Calculated properties

r2SCAN and r2SCAN+rVV10 run on Ga2AlTe3 [C2/m] finished: highest polar longitudinal frequency = 302 cm-1
r2SCAN with spin–orbit coupling run on ThRh2B2C [No. 139] (remark: The undoped crystal's own electrons and holes change the coefficient by 10 μV/K or more up to 10²¹ per cm³ at 300 K, up to 10²¹ at 600 K and up to 10²¹ at 900 K, and the second set's often at heavier doping and lower temperature too. Those values, of which some even have their sign reversed, hang on the overlap, and on giving electrons and holes the same relaxation time. r2SCAN can close a real gap) finished: undoped conductivity over relaxation time (a, 300 K) = 340 ×10¹⁸ per Ω m s, undoped conductivity over relaxation time (a, 600 K) = 350 ×10¹⁸ per Ω m s, undoped conductivity over relaxation time (a, 900 K) = 350 ×10¹⁸ per Ω m s, undoped conductivity over relaxation time (c, 300 K) = 460 ×10¹⁸ per Ω m s, undoped conductivity over relaxation time (c, 600 K) = 460 ×10¹⁸ per Ω m s, undoped conductivity over relaxation time (c, 900 K) = 460 ×10¹⁸ per Ω m s
r2SCAN run on zincblende magnesium sulfide, temp. 600 K finished: cubic forces at classical thermal displacements percent of harmonic = 30, four phonon percent of heat carrying phonons scattering = 22, tunnelling percent of conductivity = 1
HSE06 run on Cs2NaAl3F12 [No. 166] finished: electronic permittivity = 1.99, refractive index = 1.41, birefringence = 0.004, reflectance below the gap = 0.029, electronic polarisability = 15.4 Å³ per formula unit
PBEsol run on Zr7As4 [No. 12] finished: resistivity at 300 K = 120 μΩ cm
r2SCAN with spin–orbit coupling run on C14H24Ag2F4O4S4 [P-1], electrons (remark: The electrons are so heavy that they may hop rather than move in bands, which the calculation assumes) finished: Seebeck coefficient at 900 K (doping 1e+18 per cm³) = -726 μV/K, Seebeck coefficient at 900 K (doping 1e+19 per cm³) = -527 μV/K, Seebeck coefficient at 900 K (doping 1e+20 per cm³) = -327 μV/K, Seebeck coefficient at 900 K (doping 1e+21 per cm³) = -116 μV/K
HSE06 with spin–orbit coupling run on BiScO3 [R3c], holes finished: Seebeck coefficient at 600 K (doping 1e+18 per cm³) = 843 μV/K, Seebeck coefficient at 600 K (doping 1e+19 per cm³) = 644 μV/K, Seebeck coefficient at 600 K (doping 1e+20 per cm³) = 446 μV/K, Seebeck coefficient at 600 K (doping 1e+21 per cm³) = 250 μV/K
r2SCAN run on Y2HfO5 [No. 63], temp. 300 K finished: lattice thermal conductivity = 10 W/(m K), isotopically pure lattice thermal conductivity = 10 W/(m K), lattice thermal conductivity in 100 nm grains = 6.1 W/(m K), lattice thermal diffusivity = 4.8 mm²/s, isochoric heat capacity = 2.11 MJ/(m³ K), heat capacity weighted anharmonic linewidth percent of frequency = 1.7